β-elemental mercury(001) (13.3 Å film) was studied in PBEsol, where its average nearest-neighbor distance equals 3.102 Å, its film thickness t from the outermost nuclear positions equals 11.66 Å and its minimum interatomic distance equals 3.085 Å. The (010) surface of GaAl2AsSb2 (Imm2) (19.1 Å film) was studied in PBE, where its E_vac − E_CBM equals 4.24 eV.